Calculations on Ca3Cs4Cl10 (space group I4/mmm, tetragonal) with r2SCAN+rVV10 yield a number of electrons in occupied 5p states per Cs atom of 6.0, an occupied Cs 5p band center relative to the valence band maximum of -5.86 eV, a number of electrons in occupied 3p states per Cl atom of 5.8 and an occupied Cl 3p band center relative to the valence band maximum of -0.90 eV. With r2SCAN+rVV10, we obtain for C10H13NOS (space group P-1, triclinic) an electron effective mass at 27° from the normal to the bc plane of 1.7 m_0, a me* at 13° from [1−11] of 4.4 m_0 and a me* at 23° from [111] of 13 m_0. Calculations on Ir (space group R-3m) with r2SCAN yield a mean Ir Bader volume of 14.8 Å^3. With r2SCAN shifted to the HSE06 gap, we obtain for Na2BiPuO6 (space group R3) a refractive index in the long-wavelength limit of 2.60, a high-frequency dielectric constant of 6.76, a refractive index at 589 nm of 3.30, a birefringence Δn at long wavelengths of 0.045, a birefringence at 589 nm of 0.495 and a direct absorption onset at α = 1 μm⁻¹ of 1.83 eV. Calculations on SnCuNb2 (space group P4/mmm, tetragonal) with r2SCAN yield an ε2 at 0.5 eV excluding the intraband (Drude) term of 82, an ε2 at 0.75 eV excluding the intraband (Drude) term of 41, an ε2 at 1 eV excluding the intraband (Drude) term of 27, an ε2 at 1.25 eV excluding the intraband (Drude) term of 23, an ε2 at 1.5 eV excluding the intraband (Drude) term of 21 and an ε2 at 2 eV excluding the intraband (Drude) term of 16. With r2SCAN, we obtain for ZrCrCuS4 (space group P2/m, monoclinic) a principal EFG component Vzz at the Cr site of 1.29 ×10²¹ V/m², an EFG asymmetry (Cr) of 0.25, a magnitude of CQ(Cr) of 4.66 MHz, a highest Cr NQR frequency of 2.36 MHz, a principal EFG component Vzz at the Zr site of 2.37 ×10²¹ V/m² and an EFG asymmetry (Zr) of 0.23. With r2SCAN+rVV10, we obtain for NaInPo2 (space group I4/mcm) a NN In–Po separation of 2.92 Å and a NN Na–Po separation of 3.59 Å. Calculations on ZnTeF6 (space group R-3) with r2SCAN yield a calculated spin-orbit-corrected direct band-gap energy of 4.30 eV. Calculations on KMnCO7P (space group P2_1, monoclinic) with r2SCAN+U yield an energy above the ground-state hull of 0.0 meV/atom and a ρ of 2.92 g cm⁻³. With r2SCAN, we obtain for ScMgZrIn (space group Pmmm) a worst-axis resistivity scaling figure of merit ρ0 × λ of 54.8 ×10⁻¹⁶ Ω m². With r2SCAN, we obtain for V5P3N (space group P63/mcm) a number of electrons in occupied 3d states per V atom of 4.0, a barycentre of the filled part of the V 3d band referenced to the Fermi energy of -2.66 eV, a number of electrons in occupied 3p states per P atom of 3.6, a barycentre of the filled part of the P 3p band referenced to the Fermi energy of -5.35 eV, a number of electrons in occupied 2p states per N atom of 4.0 and a barycentre of the filled part of the N 2p band referenced to the Fermi energy of -6.17 eV. Calculations on Au2La4O9 (space group Pbcn, orthorhombic) with r2SCAN yield a G of 46.2 GPa, a Young's modulus (Y) of 122 GPa, a Poisson's ratio of 0.32, a ρ of 7.79 g cm⁻³, a bulk modulus B of 114 GPa and a universal anisotropy index A^U of 0.11. Calculations on Rh6Zn5Sb (space group Immm) with r2SCAN yield a mean Rh Bader volume of 16.3 Å^3, a mean Zn Bader volume of 10.6 Å^3 and a mean Sb Bader volume of 14.9 Å^3. With r2SCAN, we obtain for In2Nb3TaC2 (space group P3m1, trigonal) an atomic volume of 15.8 Å³/atom. With r2SCAN, we obtain for YFe8Al4 (space group I4/mmm) an abs. cross section per particle volume (small sphere in water, 400–700 nm) of 18 μm²/μm³ and an abs. cross section per particle volume (small sphere in water, 700–1350 nm) of 3.8 μm²/μm³. With r2SCAN, we obtain for GaMnNb6 (space group Pm-3, cubic) a formation energy from the elements of -0.15 eV per atom. Calculations on Ga5RhNi4 (space group P4/mmm, tetragonal) with r2SCAN yield a R at λ = 450 nm of 43 %, a R at λ = 550 nm of 43 %, a R at λ = 633 nm of 43 % and a R at λ = 650 nm of 43 %. With r2SCAN, we obtain for Mg2CaS3 (space group P-3m1, trigonal) a me* in the ab plane of 0.49 m_0 and an electron effective mass me* along the c direction of 0.58 m_0. With r2SCAN+rVV10 shifted to the HSE06 gap, we obtain for Zn2AgNaBr6 (space group C2/c, monoclinic) a refractive index in the long-wavelength limit of 1.88, a high-frequency dielectric constant of 3.54, a refractive index at 589 nm of 1.93, a birefringence Δn at long wavelengths of 0.024, a birefringence at 589 nm of 0.029 and a V-number of 27. With r2SCAN, we obtain for BaGaP2O8 (space group C2/m, monoclinic) a formation energy from the elements of -2.46 eV per atom. Calculations on K2ZnS2O8 (space group P2_1/c, monoclinic) with r2SCAN yield a m*_DOS (electrons) of 0.58 m_0, a CB effective density of states at 300 K of 1.1e+19 cm⁻³, a splitting between the lowest and second-lowest conduction bands of 0.42 eV, a hole eff. mass of 29 m_0, a valence-band density-of-states effective mass of 15 m_0 and a valence-band effective DOS at 300 K of 1.5e+21 cm⁻³. Calculations on NiS2O8 (space group R3, rhombohedral) with r2SCAN+U yield a K/μ of 1.54, a longitudinal sound velocity of 3.84 km s⁻¹, a speed of sound (transverse waves) of 2.26 km s⁻¹, a Debye sound velocity vD of 2.51 km s⁻¹, a θ_Debye of 311 K and a theoretical minimum κL of 0.81 W/mK. With r2SCAN, we obtain for WBa3O6 (space group P1, triclinic) a NN W–O separation of 1.85 Å and a NN Ba–O separation of 2.50 Å. Calculations on Re2AgTlO8 (space group C2/m, monoclinic) with r2SCAN+rVV10 yield an effective mass of holes in the b direction of 6.7 m_0 and an effective mass of holes at an angle of 23° to [101] of 34 m_0.